At the r2SCAN level, the strontium rhodium boride Sr2Rh5B2 in R-3m shows an incompressibility of 136 GPa.